At the HSE06 level, a Si vacancy near the interface of HfO$_2$/SiO$_2$ on (110)-oriented Si (4.4 Å into the Si from interface 4, the lower (110) face of Si against SiO2, at a site bonded to 4 Si) (remark: one site in one model; a nearby site is lower; a lower state of another sort isn't counted; a broken-symmetry spin state; this method missed its lab check) shows an E − E$_v$ of Si for the vertical +1 → 0 transition of 0.28 eV, a Franck-Condon shift in the final state of the +1 → 0 charge transition of 0.19 eV, an E − E$_v$ of Si for the vertical 0 → +1 transition of -0.08 eV, a Franck-Condon shift in the final state of the 0 → +1 charge transition of 0.17 eV and a mass-weighted structural difference between the equilibrium geometries in charge states +1 and 0 of 2.2 amu^½ Å.